1. tetragonal TiIr2In [I4/mmm]: PET-OMAD-S (machine-learned potential) lowest q = 0 optical phonon frequency ν_opt (minus sign if imaginary) 125.6 cm⁻¹
2. rhombohedral Zr3TaC2N2 [R-3m], ε_biax = +3% in the (0001) plane: PBEsol lowest q = 0 optical phonon frequency ν_opt (minus sign if imaginary) 109.7 cm⁻¹
3. trigonal ordered In0.875Al0.125N [P3m1]: r2SCAN lowest q = 0 optical phonon frequency ν_opt (minus sign if imaginary) 39.15 cm⁻¹, phonon thermal conductivity along the c-axis at 300 K 32.21 W/m-K, κl,avg (300 K, no isotope scattering) 48.67 W/m-K
4. orthorhombic CsNa2Bi [Pmmn]: PBEsol lowest q = 0 optical phonon frequency ν_opt (minus sign if imaginary) 37.75 cm⁻¹
5. AgAuIn4 [P4/mmm]: PET-OMat-S (machine-learned potential) lowest q = 0 optical phonon frequency ν_opt (minus sign if imaginary) 51.41 cm⁻¹
6. Sc6YInO12 [R-3]: MACE-MPA-0 (machine-learned potential) lowest q = 0 optical phonon frequency ν_opt (minus sign if imaginary) 108.0 cm⁻¹
7. monoclinic La2Rh2Ag [P2/m], ε_biax = -1.2% in the (001) plane: PBEsol (remark: doubtful: it relaxed to a cell whose proportions differ from the given one's by over 8%) lowest q = 0 optical phonon frequency ν_opt (minus sign if imaginary) 48.20 cm⁻¹
8. CsKPdCl4 [Pmmm], +1.5% biaxial strain in the (001) plane: PBEsol lowest q = 0 optical phonon frequency ν_opt (minus sign if imaginary) 56.67 cm⁻¹, mean electronic dielectric constant ε∞ 2.723, long-wavelength refractive index n∞ averaged over polarisation directions 1.650
9. orthorhombic nickel germanide, +1.6% biaxial (010) strain at constant perpendicular cell length: PBEsol lowest q = 0 optical phonon frequency ν_opt (minus sign if imaginary) 102.3 cm⁻¹
10. plattnerite (lead dioxide), +1.5% biaxial (110) strain at constant perpendicular cell length: PET-MAD-S 1.6+D3(BJ) (machine-learned potential) lowest q = 0 optical phonon frequency ν_opt (minus sign if imaginary) 72.93 cm⁻¹
11. cubic NaAg3HfS4 [P-43m], sheared by +3.38% between the [001] and [110] axes: r2SCAN lowest q = 0 optical phonon frequency ν_opt (minus sign if imaginary) 35.00 cm⁻¹, mean electronic dielectric constant ε∞ 4.639, long-wavelength refractive index n∞ averaged over polarisation directions 2.154
12. monoclinic MgCd2Zn4O7 [Cm], ε_biax = +0.5% in the (001) plane: HSE06 lowest q = 0 optical phonon frequency ν_opt (minus sign if imaginary) 64.55 cm⁻¹
13. monoclinic VIr2Ni2 [C2/m]: PET-OMat-S (machine-learned potential) lowest q = 0 optical phonon frequency ν_opt (minus sign if imaginary) 118.5 cm⁻¹
14. trigonal TlGaAlP3 [P3m1]: PBEsol lowest q = 0 optical phonon frequency ν_opt (minus sign if imaginary) 44.32 cm⁻¹
15. Ta2AlCo5 [C222], +1.2% uniaxial strain along [100]: PBEsol lowest q = 0 optical phonon frequency ν_opt (minus sign if imaginary) 85.47 cm⁻¹
16. orthorhombic In2Ga2AlAs5 [Imm2]: PET-OMAD-S (machine-learned potential) lowest q = 0 optical phonon frequency ν_opt (minus sign if imaginary) 45.41 cm⁻¹
17. monoclinic Cu2CdSiSTe2Se [Cm], sheared by +2.4% between the [100] and [010] axes: PET-OMAD-S (machine-learned potential) lowest q = 0 optical phonon frequency ν_opt (minus sign if imaginary) 39.66 cm⁻¹
18. Sr2CuZnO4 [P4/mmm], +2% biaxial strain in the (001) plane, other dimensions held: CHGNet 0.3.0 (machine-learned potential) lowest q = 0 optical phonon frequency ν_opt (minus sign if imaginary) 43.43 cm⁻¹
19. hexagonal WPt5 [P-62m], uniaxial [1-100] strain of +1%: r2SCAN lowest q = 0 optical phonon frequency ν_opt (minus sign if imaginary) 71.61 cm⁻¹
20. trigonal Zn6Se5Te [P3m1]: PBEsol lowest q = 0 optical phonon frequency ν_opt (minus sign if imaginary) 29.34 cm⁻¹, lattice thermal conductivity at 300 K, averaged over x, y and z 10.62 W/m-K, lattice thermal conductivity κ⊥ (normal to c) at 300 K 11.63 W/m-K, κl,avg (300 K, no isotope scattering) 11.06 W/m-K
21. tetragonal CrFePt2 [I-4m2]: r2SCAN lowest q = 0 optical phonon frequency ν_opt (minus sign if imaginary) 127.5 cm⁻¹
22. RhNi3Al4 [Im-3m]: PBEsol lowest q = 0 optical phonon frequency ν_opt (minus sign if imaginary) 112.2 cm⁻¹, total EPC strength λ 0.389, conduction-electron mean free path at 300 K 9.061 nm
23. Al5As4Sb [R3m]: PBEsol lowest q = 0 optical phonon frequency ν_opt (minus sign if imaginary) 42.53 cm⁻¹
24. monoclinic Sr2AgSn3 [Cm]: PBEsol lowest q = 0 optical phonon frequency ν_opt (minus sign if imaginary) 50.41 cm⁻¹, total EPC strength λ 1.244, conduction-electron mean free path at 300 K 2.171 nm
25. trigonal ZrVI6 [P-31m]: r2SCAN+D3(BJ) (remark: not the ground state) lowest q = 0 optical phonon frequency ν_opt (minus sign if imaginary) 37.90 cm⁻¹
26. Hf2SnGeO8 [Cmm2]: r2SCAN lowest q = 0 optical phonon frequency ν_opt (minus sign if imaginary) 92.57 cm⁻¹, lattice thermal conductivity at 300 K, averaged over x, y and z 13.24 W/m-K, κl,avg (300 K, no isotope scattering) 13.37 W/m-K
27. L12 Ni3Fe [Pm-3m], -2% uniaxial strain along [110]: PBEsol lowest q = 0 optical phonon frequency ν_opt (minus sign if imaginary) 206.5 cm⁻¹
28. tetragonal AuAg4 [I4/m], at 5 GPa: r2SCAN lowest q = 0 optical phonon frequency ν_opt (minus sign if imaginary) 94.64 cm⁻¹
29. Ca2FeO3 [Immm]: PBEsol lowest q = 0 optical phonon frequency ν_opt (minus sign if imaginary) 175.5 cm⁻¹
30. chalcopyrite silver gallium selenide [I-42d]: LDA lowest q = 0 optical phonon frequency ν_opt (minus sign if imaginary) 28.50 cm⁻¹
31. triclinic Cu2ZnSnS3Se [P1], uniaxial [010] strain of -1%: r2SCAN lowest q = 0 optical phonon frequency ν_opt (minus sign if imaginary) 70.82 cm⁻¹
32. monoclinic LuFCl2 [C2/c]: PBEsol lowest q = 0 optical phonon frequency ν_opt (minus sign if imaginary) 81.47 cm⁻¹